Calculated properties

r²SCAN gives Co<sub>2</sub>TiSc (Fm-3m, No. 225) a maximum local magnetic moment of 1.29 Bohr magnetons, a magnetisation μ<sub>0M</sub> of 0.21 T and a magnitude of the spin polarization at the Fermi level of 75 %.
r²SCAN gives Bi<sub>4</sub>PbTi<sub>3</sub>Rb (P6/mmm, No. 191) a maximum local magnetic moment of 0.54 Bohr magnetons, a magnetisation μ<sub>0M</sub> of 0.08 T, a magnitude of the spin polarization at the Fermi level of 56 % and an E(lowest non-FM order) − E(FM) of 0.0 meV per magnetic atom.
r²SCAN gives CoCaPH (P4/nmm, No. 129) (remark: the magnetic order is undecided) a maximum local magnetic moment of 0.49 Bohr magnetons, a magnetisation μ<sub>0M</sub> of 0.09 T, a magnitude of the spin polarization at the Fermi level of 37 % and an E(lowest non-FM order) − E(FM) of 0.0 meV per magnetic atom.
r²SCAN predicts that RhCdO<sub>3</sub> (R-3, No. 148) has a maximum local magnetic moment of 0.46 Bohr magnetons, a magnetisation μ<sub>0M</sub> of 0.19 T, a magnitude of the spin polarization at the Fermi level of 60 % and an E(lowest non-FM order) − E(FM) of 5 meV per magnetic atom.